Relaxed structures from a DFT study of In on Ge's site next to interstitial F in Ge (Fd-3m)

They can include metastable forms and reference structures, such as a clean host or a free molecule. Learned potentials proposed many of the starting structures, and made any amorphous part.

A periodic cell (FGe255In), relaxed in HSE06:
257
Lattice="-11.372 11.372 11.372 11.372 -11.372 11.372 11.372 11.372 -11.372" pbc="T T T"
Ge 9.823 12.658 -9.823
Ge 11.356 11.318 -8.493
Ge 8.498 14.213 -8.498
Ge 12.79 7.105 -7.107
Ge 9.945 9.913 -7.073
Ge 7.086 12.799 -7.078
Ge 8.528 5.684 -5.683
Ge 5.683 8.527 -5.683
Ge 11.369 8.504 -5.665
Ge 8.526 11.368 -5.682
Ge 5.667 14.215 -5.668
Ge 7.108 4.264 -4.265
Ge 12.792 4.265 -4.264
Ge 15.63 7.111 -4.266
Ge 7.104 9.949 -4.26
Ge 12.789 9.949 -4.265
Ge 4.252 12.795 -4.254
Ge 9.946 12.789 -4.259
Ge 4.267 18.473 -4.269
Ge 9.95 7.092 -4.25
Ge 8.528 2.844 -2.844
Ge 14.214 2.848 -2.84
Ge 5.687 5.689 -2.842
Ge 11.372 5.678 -2.833
Ge 8.533 8.53 -2.843
Ge 5.682 11.374 -2.844
Ge 2.835 14.216 -2.837
Ge 12.796 1.434 -1.408
Ge 4.277 4.261 -1.413
Ge 9.95 4.259 -1.417
Ge 15.637 4.269 -1.422
Ge 1.412 7.098 -1.408
Ge 7.113 7.112 -1.422
Ge 12.794 7.107 -1.421
Ge 4.261 9.954 -1.426
Ge 9.954 9.952 -1.42
Ge 7.107 12.795 -1.421
Ge 4.263 15.637 -1.422
Ge 8.529 0 0.003
Ge 14.214 -0.001 0.004
Ge 5.701 2.844 0.001
Ge 11.371 2.846 0.006
Ge 17.054 2.839 -0.004
Ge 8.532 5.688 -0.001
Ge 14.216 5.687 0.001
Ge 2.996 5.826 0.006
Ge 0.005 8.536 0.006
Ge 11.374 8.529 0
Ge 5.747 8.596 -0.01
Ge 2.843 11.376 -0.002
Ge 8.553 11.397 -0.003
Ge 5.686 14.218 -0.002
Ge 2.841 17.059 -0.002
F 0.533 4.112 0.536
Ge 12.792 -1.422 1.424
Ge 4.272 1.41 1.397
Ge 9.95 1.424 1.422
Ge 15.637 1.419 1.424
Ge 7.115 4.269 1.426
Ge 12.796 4.261 1.419
Ge 18.479 4.26 1.415
Ge -1.408 7.098 1.413
Ge 9.953 7.107 1.419
Ge 4.37 7.215 1.448
Ge 1.425 9.96 1.426
Ge 7.145 9.991 1.424
Ge 4.262 12.798 1.417
Ge 1.405 15.639 1.405
Ge 1.417 21.315 1.418
Ge 1.763 4.672 1.763
Ge 8.527 -2.84 2.839
Ge 14.212 -2.845 2.845
Ge 5.683 -0.002 2.842
Ge 11.372 0.005 2.84
Ge 17.056 -0.001 2.849
Ge 8.531 2.843 2.846
Ge 14.216 2.84 2.844
Ge 11.371 5.674 2.832
Ge 8.534 8.531 2.838
Ge -0.003 11.376 2.844
Ge 5.693 11.385 2.84
Ge -2.837 14.216 2.836
Ge 2.817 14.215 2.818
Ge -0.003 17.059 2.842
Ge 5.682 17.058 2.839
Ge 2.84 19.897 2.841
Ge 2.879 2.806 2.88
Ge 5.707 5.698 2.853
Ge 2.859 8.563 2.86
Ge 0.006 5.826 2.997
Ge 12.796 7.086 4.243
Ge 4.226 15.639 4.227
Ge 7.106 -4.261 4.259
Ge 12.792 -4.263 4.267
Ge 4.261 -1.424 4.262
Ge 9.947 -1.412 4.255
Ge 15.633 -1.421 4.269
Ge 1.396 1.41 4.273
Ge 7.105 1.422 4.262
Ge 12.793 1.42 4.266
Ge -1.414 4.261 4.278
Ge 4.286 4.274 4.287
Ge 9.952 4.263 4.266
Ge 15.637 4.262 4.263
Ge 7.121 7.115 4.277
Ge 9.951 9.947 4.258
Ge -1.426 9.954 4.261
Ge 4.278 9.976 4.278
Ge -4.254 12.795 4.252
Ge 1.417 12.797 4.263
Ge 7.107 12.8 4.261
Ge -1.423 15.637 4.264
Ge -4.27 18.473 4.268
Ge 1.447 7.216 4.371
Ge 11.369 8.494 5.65
Ge 5.629 14.213 5.629
Ge 8.524 -5.68 5.682
Ge 14.21 -5.69 5.689
Ge 5.684 -2.843 5.685
Ge 11.367 -2.83 5.672
Ge 2.841 -0.002 5.684
Ge 8.526 0.001 5.685
Ge 14.212 -0.002 5.691
Ge 0 2.844 5.702
Ge 5.699 2.843 5.7
Ge 11.372 2.841 5.687
Ge -2.843 5.689 5.688
Ge 2.852 5.698 5.708
Ge 8.536 5.685 5.692
Ge 14.215 5.681 5.682
Ge -5.684 8.527 5.684
Ge 5.69 8.535 5.691
Ge -0.011 8.596 5.748
Ge -2.844 11.374 5.683
Ge 2.839 11.385 5.694
Ge 8.528 11.368 5.679
Ge -5.669 14.215 5.668
Ge -0.002 14.218 5.687
Ge 2.839 17.058 5.683
Ge 7.02 15.645 7.02
Ge 15.632 -4.267 7.109
Ge 9.957 -4.247 7.094
Ge 7.106 -1.421 7.107
Ge 12.79 -1.424 7.108
Ge 4.262 1.422 7.106
Ge 9.949 1.42 7.107
Ge -4.266 4.264 7.108
Ge 1.425 4.269 7.116
Ge 7.113 4.267 7.114
Ge 12.793 4.264 7.107
Ge -1.423 7.112 7.114
Ge 4.276 7.115 7.122
Ge 9.953 7.107 7.109
Ge -4.261 9.949 7.105
Ge 12.795 9.897 7.051
Ge 1.424 9.991 7.146
Ge 7.109 9.954 7.11
Ge -7.079 12.799 7.087
Ge -1.422 12.795 7.107
Ge 4.26 12.8 7.108
Ge 9.943 12.789 7.1
Ge 8.408 14.221 8.409
Ge 5.681 -5.68 8.525
Ge 11.351 -5.685 8.513
Ge 14.206 -2.852 8.533
Ge 2.839 -2.84 8.528
Ge 8.527 -2.844 8.528
Ge 0.002 0 8.53
Ge 5.684 0 8.527
Ge 11.37 -0.002 8.529
Ge -2.845 2.844 8.529
Ge 2.846 2.843 8.532
Ge 8.529 2.84 8.53
Ge -5.684 5.684 8.529
Ge -0.002 5.688 8.533
Ge 5.691 5.685 8.537
Ge 11.373 5.685 8.528
Ge -2.844 8.53 8.534
Ge 2.837 8.531 8.534
Ge 8.53 8.531 8.531
Ge 14.217 8.521 8.52
Ge 11.395 11.309 8.463
Ge -5.683 11.368 8.526
Ge 5.678 11.368 8.529
Ge -8.499 14.213 8.499
Ge -0.004 11.397 8.554
Ge 9.769 -7.058 9.769
Ge -9.824 12.658 9.824
Ge 4.254 -1.413 9.948
Ge 9.949 -1.423 9.95
Ge 9.945 4.266 9.946
Ge 12.794 7.107 9.947
Ge -7.074 9.913 9.946
Ge -4.26 12.789 9.947
Ge 7.1 12.789 9.944
Ge 7.093 -4.247 9.958
Ge 1.421 1.423 9.951
Ge 7.106 1.42 9.95
Ge 12.787 1.422 9.951
Ge -1.418 4.259 9.951
Ge 4.265 4.263 9.953
Ge -4.251 7.092 9.951
Ge 1.418 7.107 9.954
Ge 7.108 7.107 9.954
Ge 4.257 9.947 9.952
Ge -1.421 9.952 9.955
Ge 9.95 9.954 9.951
In 10.973 -8.951 10.975
Ge 8.512 -5.685 11.352
Ge 5.671 -2.83 11.368
Ge 2.839 0.005 11.373
Ge 8.528 -0.002 11.371
Ge 0.005 2.846 11.372
Ge 5.686 2.841 11.373
Ge 11.362 2.843 11.363
Ge -2.834 5.678 11.373
Ge 2.831 5.674 11.372
Ge 8.527 5.685 11.373
Ge -5.666 8.505 11.37
Ge -0.001 8.529 11.375
Ge 5.649 8.494 11.37
Ge 11.367 8.524 11.368
Ge -8.494 11.318 11.357
Ge 8.462 11.309 11.396
Ge 4.266 -4.263 12.792
Ge 1.423 -1.422 12.793
Ge 7.107 -1.424 12.79
Ge -1.409 1.434 12.797
Ge 4.265 1.42 12.794
Ge 9.95 1.422 12.788
Ge -4.264 4.265 12.793
Ge 1.418 4.261 12.797
Ge 7.106 4.264 12.794
Ge -7.107 7.106 12.791
Ge -1.421 7.107 12.795
Ge 4.243 7.086 12.797
Ge 9.946 7.107 12.795
Ge -4.266 9.949 12.79
Ge 7.05 9.897 12.796
Ge 5.688 -5.69 14.211
Ge 8.532 -2.853 14.207
Ge 2.845 -2.845 14.213
Ge 0.003 -0.001 14.215
Ge 5.69 -0.002 14.213
Ge -2.841 2.848 14.215
Ge 2.843 2.84 14.216
Ge 0 5.687 14.217
Ge 5.681 5.681 14.216
Ge 8.519 8.521 14.218
Ge 7.108 -4.267 15.632
Ge 4.268 -1.422 15.634
Ge 1.423 1.419 15.638
Ge -1.423 4.269 15.638
Ge 4.262 4.262 15.638
Ge 2.848 -0.001 17.056
Ge -0.005 2.839 17.055
Ge 1.414 4.26 18.48

A periodic cell (FGe255In, charge -2), relaxed in HSE06:
257
Lattice="-11.372 11.372 11.372 11.372 -11.372 11.372 11.372 11.372 -11.372" pbc="T T T"
Ge 12.795 7.119 -7.119
Ge 9.947 9.95 -7.108
Ge 7.143 12.792 -7.077
Ge 8.526 5.69 -5.69
Ge 14.199 5.698 -5.697
Ge 11.369 8.531 -5.69
Ge 8.552 11.375 -5.663
Ge 5.691 14.22 -5.687
Ge 7.105 4.266 -4.266
Ge 12.805 4.271 -4.27
Ge 18.471 4.257 -4.256
Ge 4.263 7.105 -4.264
Ge 9.946 7.113 -4.264
Ge 15.634 7.106 -4.271
Ge 7.105 9.952 -4.266
Ge 11.368 5.686 -2.857
Ge 2.841 2.835 -2.834
Ge 8.529 2.848 -2.848
Ge 14.212 2.839 -2.839
Ge 5.683 5.688 -2.843
Ge 8.523 8.534 -2.844
Ge 14.212 8.524 -2.843
Ge 5.684 11.374 -2.846
Ge 2.845 14.214 -2.846
Ge 12.691 1.479 -1.478
F 15.667 1.453 -1.453
Ge 1.416 1.418 -1.418
Ge 7.113 1.423 -1.422
Ge 18.492 1.418 -1.418
Ge 4.264 4.262 -1.421
Ge 9.92 4.301 -1.42
Ge 15.632 4.277 -1.418
Ge 1.423 7.111 -1.422
Ge 7.091 7.124 -1.421
Ge 12.784 7.106 -1.423
Ge 4.26 9.956 -1.423
Ge 9.947 9.952 -1.42
Ge 1.426 12.789 -1.423
Ge 7.105 12.793 -1.422
Ge 4.263 15.634 -1.422
Ge 1.422 18.477 -1.42
Ge 2.841 0.001 0
Ge 8.536 0 0
In 14.249 0.034 -0.034
Ge 19.911 0.001 -0.001
Ge 5.689 2.842 -0.002
Ge 17.054 2.839 0.003
Ge 11.329 2.872 -0.025
Ge 2.842 5.685 -0.001
Ge 8.506 5.709 -0.003
Ge 14.215 5.696 -0.001
Ge 0.008 8.538 0.001
Ge 5.676 8.539 0.001
Ge 11.368 8.529 -0.002
Ge 2.843 11.373 0.002
Ge 8.527 11.373 0.001
Ge 0.009 14.205 0.001
Ge 5.677 14.207 0.002
Ge 2.844 17.057 0.001
Ge 1.418 -1.418 1.418
Ge 7.112 -1.422 1.422
Ge 18.462 -1.412 1.413
Ge -1.424 1.423 1.43
Ge 4.266 1.417 1.416
Ge 9.959 1.42 1.424
Ge 12.802 4.248 1.413
Ge 1.419 4.264 1.421
Ge 7.109 4.263 1.42
Ge -1.411 7.119 1.42
Ge 4.263 7.105 1.42
Ge 9.951 7.105 1.422
Ge 1.425 9.954 1.425
Ge 7.106 9.951 1.424
Ge 4.26 12.79 1.427
Ge 1.422 15.636 1.424
Ge 7.094 15.624 1.424
Ge 12.749 -1.464 1.465
Ge 15.693 1.478 1.524
Ge 2.841 -2.834 2.835
Ge 8.529 -2.847 2.847
Ge 19.889 -2.833 2.833
Ge -0.001 0.003 2.846
Ge 5.688 0 2.841
Ge 2.842 2.833 2.833
Ge 8.532 2.836 2.841
Ge -2.843 2.857 2.847
Ge 0.001 5.69 2.846
Ge 5.687 5.68 2.838
Ge 11.382 5.675 2.833
Ge -2.84 8.531 2.846
Ge 2.845 8.526 2.843
Ge 8.532 8.527 2.841
Ge -0.004 11.375 2.844
Ge 5.686 11.37 2.849
Ge 2.84 14.216 2.849
Ge 8.529 14.211 2.843
Ge -0.003 17.062 2.841
Ge 5.681 17.058 2.843
Ge 14.185 -2.861 2.862
Ge 11.353 -0.029 2.862
Ge 17.086 0.025 2.886
Ge 14.239 2.872 2.885
Ge 4.263 4.248 4.249
Ge 7.106 -4.266 4.266
Ge 12.799 -4.287 4.288
Ge 18.477 -4.261 4.261
Ge 4.265 -1.419 4.262
Ge 9.927 -1.415 4.288
Ge 15.634 -1.424 4.255
Ge 1.422 1.42 4.267
Ge 7.107 1.421 4.267
Ge 12.79 1.42 4.255
Ge -1.417 4.264 4.268
Ge 9.953 4.262 4.261
Ge 15.634 4.301 4.295
Ge -4.265 7.113 4.268
Ge 1.42 7.109 4.267
Ge 7.107 7.104 4.26
Ge 12.792 7.105 4.264
Ge 4.265 9.942 4.266
Ge -1.421 9.95 4.267
Ge 9.961 9.953 4.253
Ge 1.412 12.795 4.266
Ge 7.114 12.792 4.266
Ge -1.426 15.636 4.26
Ge 4.262 15.643 4.266
Ge 8.521 -5.693 5.694
Ge 14.21 -5.705 5.705
Ge 5.681 -2.843 5.686
Ge 11.367 -2.847 5.685
Ge 17.051 -2.841 5.683
Ge 2.844 0 5.688
Ge 8.509 -0.004 5.705
Ge 14.214 0 5.679
Ge 0.004 2.845 5.692
Ge 5.685 2.84 5.685
Ge 11.373 2.836 5.683
Ge -2.84 5.69 5.689
Ge 2.845 5.663 5.663
Ge 8.532 5.683 5.682
Ge 14.217 5.709 5.709
Ge -5.685 8.534 5.692
Ge 0.01 8.539 5.698
Ge 5.699 8.525 5.686
Ge 11.373 8.527 5.682
Ge -2.866 11.375 5.663
Ge 2.843 11.373 5.676
Ge 8.54 11.357 5.675
Ge -0.004 14.229 5.686
Ge 5.679 14.209 5.679
Ge 12.791 -7.12 7.121
Ge 9.948 -4.266 7.109
Ge 1.422 -1.424 7.108
Ge 7.094 -1.423 7.121
Ge 12.793 -1.422 7.102
Ge -1.406 1.421 7.124
Ge 4.263 1.422 7.11
Ge 9.948 1.421 7.108
Ge 15.637 1.423 7.101
Ge -4.264 4.266 7.11
Ge 1.422 4.267 7.109
Ge 7.108 4.262 7.106
Ge 12.794 4.263 7.106
Ge -7.109 7.124 7.124
Ge -1.419 7.111 7.11
Ge 4.262 7.078 7.071
Ge 9.955 7.104 7.108
Ge -4.263 9.952 7.109
Ge 1.43 9.96 7.124
Ge 7.113 9.963 7.102
Ge -7.108 12.793 7.11
Ge -1.452 12.792 7.071
Ge 4.26 12.79 7.095
Ge 9.948 12.792 7.101
Ge 8.535 -8.535 8.535
Ge 5.679 -5.679 8.535
Ge 11.371 -5.686 8.533
Ge 8.529 -2.843 8.533
Ge 14.214 -2.841 8.527
Ge 0.009 -0.001 8.539
Ge 5.677 -0.001 8.538
Ge 11.373 0 8.527
Ge -2.842 2.843 8.532
Ge 2.845 2.846 8.531
Ge 8.53 2.84 8.529
Ge -5.687 5.688 8.532
Ge 0.001 5.69 8.536
Ge 5.69 5.687 8.524
Ge 11.376 5.68 8.528
Ge -8.53 8.539 8.539
Ge -2.84 8.531 8.536
Ge 2.867 8.487 8.501
Ge 8.529 8.525 8.515
Ge -5.683 11.374 8.531
Ge -0.043 11.397 8.501
Ge 5.682 11.369 8.533
Ge 11.366 11.37 8.529
Ge 9.953 -1.419 9.95
Ge 4.265 4.271 9.95
Ge 4.321 9.848 9.894
Ge 9.948 9.942 9.949
Ge 9.948 -7.101 9.953
Ge 7.114 -4.266 9.952
Ge 4.26 -1.427 9.954
Ge 1.426 1.424 9.955
Ge 7.105 1.422 9.951
Ge 9.966 4.248 9.951
Ge -1.424 4.264 9.951
Ge -4.265 7.105 9.951
Ge 1.418 7.117 9.952
Ge 7.143 7.077 9.952
Ge -1.413 9.948 9.952
Ge -7.106 9.956 9.955
Ge 5.714 8.487 11.347
Ge 11.366 -8.528 11.374
Ge 8.54 -5.674 11.387
Ge 5.686 -2.848 11.374
Ge 2.843 -0.002 11.372
Ge 8.527 0 11.371
Ge 0.001 2.846 11.373
Ge 5.684 2.846 11.37
Ge -2.863 5.667 11.376
Ge 2.842 5.694 11.373
Ge 8.551 5.663 11.369
Ge -5.684 8.531 11.373
Ge -0.019 8.511 11.401
Ge 11.371 8.526 11.37
Ge 7.113 -7.101 12.781
Ge 4.265 -4.266 12.802
Ge 1.425 -1.425 12.79
Ge 7.106 -1.424 12.793
Ge -1.419 1.423 12.791
Ge 4.26 1.424 12.788
Ge 9.947 1.42 12.792
Ge 1.421 4.27 12.794
Ge 7.105 4.267 12.792
Ge -7.107 7.111 12.791
Ge -1.445 7.085 12.787
Ge 4.262 7.117 12.796
Ge 9.947 7.109 12.794
Ge 5.699 -5.686 14.219
Ge 2.845 -2.843 14.218
Ge 0.008 -0.001 14.207
Ge 5.676 -0.001 14.205
Ge 2.842 2.846 14.213
Ge 8.523 2.845 14.21
Ge -0.005 5.687 14.219
Ge 5.679 5.69 14.213
Ge 4.263 -1.42 15.639
Ge 1.423 1.423 15.634
Ge 7.091 1.421 15.621
Ge -1.424 4.263 15.638
Ge 4.263 4.264 15.639
Ge 2.842 0.001 17.06
Ge -0.001 2.839 17.058
Ge 5.683 2.843 17.057
Ge 1.419 -1.421 18.48

A periodic cell (FGe255In), relaxed in r2SCAN:
257
Lattice="-11.3521 11.3521 11.3521 11.3521 -11.3521 11.3521 11.3521 11.3521 -11.3521" pbc="T T T"
Ge 9.815 12.644 -9.8
Ge 11.336 11.296 -8.475
Ge 8.483 14.19 -8.48
Ge 12.768 7.093 -7.093
Ge 9.927 9.894 -7.059
Ge 7.074 12.777 -7.063
Ge 8.514 5.675 -5.673
Ge 5.673 8.512 -5.673
Ge 11.35 8.489 -5.654
Ge 8.511 11.348 -5.671
Ge 5.657 14.191 -5.657
Ge 7.097 4.257 -4.257
Ge 12.77 4.257 -4.255
Ge 4.253 7.093 -4.255
Ge 15.603 7.099 -4.257
Ge 7.092 9.931 -4.252
Ge 12.767 9.931 -4.257
Ge 4.26 18.441 -4.262
Ge 9.934 7.08 -4.241
Ge 4.244 12.773 -4.245
Ge 9.929 12.766 -4.25
Ge 8.514 2.839 -2.839
Ge 14.19 2.844 -2.834
Ge 5.679 5.68 -2.837
Ge 11.353 5.667 -2.827
Ge 8.519 8.516 -2.837
Ge 5.673 11.355 -2.838
Ge 2.83 14.191 -2.83
Ge 12.775 1.432 -1.404
Ge 4.272 4.254 -1.41
Ge 9.933 4.252 -1.414
Ge 15.61 4.262 -1.419
Ge 1.41 7.083 -1.403
Ge 7.102 7.101 -1.418
Ge 12.772 7.095 -1.417
Ge 4.253 9.937 -1.423
Ge 9.938 9.935 -1.417
Ge 7.095 12.773 -1.418
Ge 4.256 15.61 -1.419
Ge 1.42 18.447 -1.422
Ge 8.515 0 0.004
Ge 14.19 0 0.004
Ge 5.693 2.838 0.002
Ge 11.352 2.842 0.008
Ge 17.025 2.834 -0.003
Ge 8.518 5.678 -0.001
Ge 14.192 5.678 0.002
Ge 2.994 5.815 0.008
Ge 0.006 8.52 0.007
Ge 11.355 8.515 0.001
Ge 5.738 8.583 -0.01
Ge 2.839 11.356 -0.002
Ge 8.539 11.378 -0.002
Ge 5.676 14.193 -0.001
Ge 2.837 17.029 -0.002
F 0.504 4.167 0.507
Ge 12.771 -1.419 1.422
Ge 4.266 1.405 1.394
Ge 9.934 1.421 1.42
Ge 15.61 1.417 1.422
Ge 7.103 4.261 1.424
Ge 12.774 4.254 1.418
Ge 18.448 4.252 1.413
Ge -1.404 7.083 1.411
Ge 9.936 7.094 1.418
Ge 4.365 7.204 1.446
Ge 1.424 9.942 1.424
Ge 7.133 9.974 1.422
Ge 4.255 12.775 1.415
Ge 1.402 15.612 1.402
Ge -1.422 18.447 1.421
Ge 1.415 21.278 1.416
Ge 1.753 4.666 1.755
Ge 8.513 -2.835 2.835
Ge 14.189 -2.839 2.841
Ge 5.674 -0.003 2.838
Ge 11.352 0.005 2.836
Ge 17.027 0 2.845
Ge 8.516 2.838 2.842
Ge 14.191 2.836 2.839
Ge 5.697 5.687 2.848
Ge 11.352 5.666 2.829
Ge 8.519 8.516 2.833
Ge -0.003 11.356 2.839
Ge 5.684 11.366 2.836
Ge -2.831 14.191 2.831
Ge 2.811 14.19 2.812
Ge -0.003 17.029 2.838
Ge 5.673 17.028 2.835
Ge 2.836 19.863 2.836
Ge 2.861 2.796 2.862
Ge 2.855 8.549 2.856
Ge 0.007 5.816 2.996
Ge 9.93 -1.41 4.248
Ge 12.774 7.076 4.239
Ge -4.246 12.773 4.245
Ge 4.218 15.612 4.219
Ge 7.094 -4.253 4.252
Ge 12.77 -4.255 4.26
Ge 4.254 -1.421 4.255
Ge 15.606 -1.418 4.262
Ge 1.393 1.405 4.267
Ge 7.093 1.42 4.256
Ge 12.772 1.418 4.259
Ge -1.411 4.254 4.273
Ge 4.269 4.264 4.27
Ge 9.935 4.256 4.26
Ge 15.61 4.255 4.256
Ge -4.255 7.093 4.254
Ge 7.108 7.102 4.27
Ge -1.424 9.937 4.254
Ge 9.934 9.929 4.251
Ge 4.271 9.959 4.272
Ge 1.415 12.775 4.256
Ge 7.096 12.778 4.254
Ge -1.42 15.61 4.257
Ge -4.262 18.441 4.261
Ge 1.445 7.205 4.366
Ge 11.35 8.482 5.643
Ge 5.618 14.189 5.619
Ge 8.51 -5.67 5.673
Ge 14.186 -5.68 5.68
Ge 5.675 -2.838 5.676
Ge 11.347 -2.824 5.663
Ge 2.837 -0.003 5.675
Ge 8.512 0.001 5.675
Ge 14.188 -0.001 5.682
Ge 0.001 2.838 5.693
Ge 5.684 2.839 5.685
Ge 11.353 2.836 5.678
Ge -2.838 5.68 5.68
Ge 2.847 5.687 5.697
Ge 8.521 5.676 5.683
Ge 14.191 5.671 5.672
Ge -5.673 8.512 5.674
Ge 5.681 8.52 5.681
Ge -0.011 8.583 5.74
Ge 8.514 11.348 5.669
Ge -2.839 11.355 5.673
Ge 2.835 11.366 5.685
Ge -5.657 14.191 5.658
Ge -0.001 14.193 5.677
Ge 2.834 17.028 5.674
Ge 12.773 9.884 7.043
Ge 7.006 15.618 7.007
Ge 9.941 -4.239 7.082
Ge 7.094 -1.419 7.095
Ge 12.768 -1.422 7.096
Ge 4.255 1.42 7.094
Ge 9.932 1.418 7.095
Ge -4.258 4.257 7.097
Ge 1.423 4.261 7.104
Ge 7.098 4.26 7.099
Ge 12.771 4.257 7.095
Ge -1.419 7.101 7.103
Ge 4.269 7.102 7.109
Ge 9.936 7.096 7.098
Ge -4.253 9.931 7.093
Ge 7.098 9.937 7.098
Ge 1.422 9.974 7.134
Ge -7.064 12.777 7.075
Ge -1.419 12.773 7.095
Ge 4.253 12.778 7.096
Ge 9.927 12.766 7.088
Ge 8.39 14.194 8.391
Ge 5.672 -5.67 8.511
Ge 11.33 -5.677 8.5
Ge 2.834 -2.835 8.514
Ge 8.513 -2.84 8.514
Ge 14.18 -2.849 8.519
Ge 0.003 0 8.516
Ge 5.675 0.001 8.512
Ge 11.351 -0.002 8.515
Ge -2.84 2.839 8.515
Ge 2.841 2.838 8.517
Ge 8.513 2.836 8.513
Ge -5.674 5.675 8.515
Ge -0.002 5.678 8.518
Ge 5.682 5.676 8.522
Ge 11.353 5.676 8.514
Ge -2.838 8.516 8.52
Ge 2.833 8.516 8.519
Ge 8.517 8.518 8.517
Ge 14.193 8.506 8.505
Ge -5.671 11.348 8.512
Ge 5.668 11.348 8.515
Ge 11.378 11.297 8.455
Ge -0.003 11.378 8.54
Ge -8.481 14.19 8.484
Ge 9.746 -7.048 9.747
Ge -9.8 12.644 9.816
Ge 7.082 -4.24 9.942
Ge 4.247 -1.41 9.931
Ge 9.932 -1.422 9.933
Ge 1.419 1.422 9.935
Ge 7.094 1.418 9.933
Ge 12.765 1.419 9.934
Ge -1.415 4.252 9.934
Ge 4.259 4.256 9.936
Ge 9.927 4.259 9.928
Ge -4.242 7.08 9.935
Ge 1.417 7.094 9.937
Ge 7.097 7.096 9.937
Ge -7.06 9.894 9.928
Ge -1.418 9.935 9.939
Ge 4.25 9.929 9.935
Ge 9.935 9.939 9.935
Ge -4.251 12.766 9.93
Ge 7.087 12.766 9.927
In 10.966 -8.92 10.966
Ge 8.499 -5.677 11.331
Ge 5.662 -2.824 11.348
Ge 11.341 2.838 11.342
Ge 11.348 8.51 11.349
Ge -8.475 11.296 11.336
Ge 2.835 0.005 11.353
Ge 8.514 -0.002 11.351
Ge 0.007 2.842 11.353
Ge 5.677 2.836 11.354
Ge -2.828 5.667 11.354
Ge 2.829 5.666 11.353
Ge 8.513 5.676 11.354
Ge -5.654 8.489 11.351
Ge 0 8.515 11.356
Ge 5.642 8.482 11.351
Ge 8.454 11.297 11.379
Ge 4.259 -4.255 12.771
Ge 1.421 -1.419 12.772
Ge 7.096 -1.422 12.769
Ge -1.405 1.432 12.775
Ge 4.258 1.418 12.772
Ge 9.934 1.419 12.766
Ge -4.256 4.257 12.771
Ge 1.417 4.254 12.775
Ge 7.094 4.257 12.772
Ge -7.094 7.093 12.769
Ge -1.418 7.095 12.773
Ge 4.238 7.076 12.775
Ge -4.257 9.931 12.768
Ge 7.042 9.884 12.774
Ge 5.679 -5.68 14.187
Ge 2.84 -2.839 14.19
Ge 8.518 -2.849 14.181
Ge 0.004 0 14.191
Ge 5.681 -0.001 14.188
Ge -2.835 2.844 14.191
Ge 2.839 2.836 14.192
Ge 0.001 5.678 14.193
Ge 5.671 5.671 14.192
Ge 8.505 8.506 14.194
Ge 4.261 -1.418 15.607
Ge 1.421 1.417 15.611
Ge -1.42 4.262 15.611
Ge 4.255 4.255 15.611
Ge 2.844 0 17.028
Ge -0.004 2.834 17.026
Ge 1.412 4.252 18.449
